monoclinic Ba2 Br1 P7 [P21/m], As(P) (site 5 of 5), 1-in-28 replacement by PBE0 → calculated widest DOS gap near the Fermi level EF 3.084 eV, calculated ε(lowest unoccupied) − ε(highest occupied) 3.084 eV
In3 Te2, (11-20) surface slab, thickness ~9 Å, Sc replacing the outermost In atoms by DFT-PBEsol → average nearest-neighbor distance 2.926 Å, out-of-plane distance between the outermost atoms 7.034 Å, distance from a substituent to the closest unsubstituted atom of the slab 2.833 Å
trigonal Li1 Na1 S4 Ta2 [P-3m1], Li(Na)[0], vs. pure elements, 72 atoms/cell by DFT-HSE06 (remark: doubtful: it includes the strain energy of another functional's geometry) → energy of formation -0.14 eV
orthorhombic Mo3 Nb1 Ta4 [Pmmm], O(i)[0], 32-atom host supercell by DFT-PBEsol → electronic DOS in a window of about ±0.4 eV centered on the Fermi energy 0.761 states/eV per atom
cubic MnAl (manganese aluminum) [Pm-3m], Mo(Mn), 1-in-16 replacement by DFT-HSE06 → electronic DOS in a window of about ±0.4 eV centered on the Fermi energy 0.381 states/eV per atom, spin polarisation in the vicinity of the Fermi level -43.80 %, total spin moment per cell 56.05 Bohr magnetons, largest on-site spin moment 3.919 Bohr magnetons
hexagonal Al5 Co2 [P63/mmc], Ag(Co) (12-fold site), 1-in-8 replacement by DFT-HSE06 → substitutional energy 1.82 eV
orthorhombic Fe3 Ni5 [Cmmm] by DFT-r2SCAN → electronic DOS in a window of about ±0.4 eV centered on the Fermi energy 0.634 states/eV per atom, spin polarisation in the vicinity of the Fermi level -58.25 %, Hill-averaged shear modulus GH 97.12 GPa, Hill Young's modulus EH 251.6 GPa, largest on-site spin moment 3.101 Bohr magnetons, VRH Poisson's ratio 0.295
Sc4AuZn3 [P4/mmm], Mg substituting for Zn (site 3 of 3), 1 in 12 by DFT-PBEsol → substitutional energy 0.82 eV